Calculated properties

Q: What does HSE give for TiHfSc2LiN5 in No. 76?
A: The theoretical band gap is 1.92 eV.

Q: What does LDA give for Zn2CuCa2SrSi3 in No. 63?
A: The mean energy of a set of vacancies is 2.05 eV.

Task: estimate the r²SCAN+U result for Ir2Ni29O32 in No. 8.
Answer: density 7.30 g/cm³ and energy above competing phases 59 meV/atom

Q: What does r²SCAN+D4 give for BiCu2SbS4 in Pmn21?
A: The bulk modulus is 58 GPa.

Q: What does r²SCAN give for Co4FeMn3 in No. 123?
A: The mean energy of a set of vacancies is 2.28 eV.

Task: estimate the r²SCAN result for InNa3O3 in No. 62.
Answer: density 4.01 g/cm³, energy above competing phases 100 meV/atom and cohesive energy 3.58 eV/atom

Task: estimate the r²SCAN result for V2B5 in R-3m (no spin).
Answer: theoretical band gap 0.00 eV

Q: What does r²SCAN give for Mg3YCaLiN4 in No. 1?
A: The volume is 12.6 Å³/atom.

Task: estimate the r²SCAN+U result for Sc3IrMo4O16 in Immm.
Answer: formation energy -2.48 eV/atom

Task: estimate the r²SCAN result for Y23CuAl8O48 in Pm.
Answer: shear modulus 66 GPa and Young's modulus 173 GPa

Task: estimate the r²SCAN+rVV10 result for ordered Mg0.25Zn0.75Se in No. 215.
Answer: volume 23.3 Å³/atom

Task: estimate the r²SCAN result for AuErO2 in No. 166.
Answer: density 10.31 g/cm³ and energy above competing phases 64 meV/atom